First-principles data

## rock-salt NbC (Fm-3m), (001) surface, 13.4 Å film
SevenNet-l3i5 (machine-learned potential) results
surface energy: 1.57 J/m²
lab value: NbC (Fm-3m): mean surface energy 2.35 J/m²

## B20 RhGe (P213), (001) surface, 4.8 Å film
PET-OMAD-S (machine-learned potential) results
surface energy: 1.23 J/m²

## gamma-copper(I) bromide(110) (F-43m), 15.8 Å thick film
PET-OMAD-S (machine-learned potential) results
surface energy: -0.03 J/m²

## Pd2Au(001) (Cmcm), 4.0 Å thick film
DFT (PBEsol) results
surface energy: 1.72 J/m²